Calculated properties

Within GGA-PBEsol, the Co3Ag (100) surface (Pmmn, orthorhombic) (film 4.1 angstroms in thickness) is found to have a density of states within about 0.2 eV of the Fermi level of 1.100 states/eV per atom, a spin polarisation near the Fermi level of -70.74 % and a largest spin moment on one atom of 1.895 μB.